{"formula": "ferroelectric t-BaTiO3(001) (P4mm) between (001)-oriented platinum plates with no voltage across them", "case": "17 cation planes thick, ending in BaO, fcc Pt strained to fit the film, abrupt single-domain model, with Ca in place of all the outermost cations at its top interface, polarized away from the top interface, reached by spontaneous reversal from the opposite polarity, at the interface that the polarization points away from", "xc": "r2SCAN+rVV10", "remark": "not checked against measurements", "number of contacts per unit area between film O and electrode Pt atoms [per nm²]": 6.4, "closest O(film)···Pt(electrode) contact [Å]": 2.01, "average O(film)–Pt(electrode) bond length [Å]": 2.01, "number of contacts per unit area between film Ca and electrode Pt atoms [per nm²]": 6.4, "closest Ca(film)···Pt(electrode) contact [Å]": 2.81, "average Ca(film)–Pt(electrode) bond length [Å]": 2.81}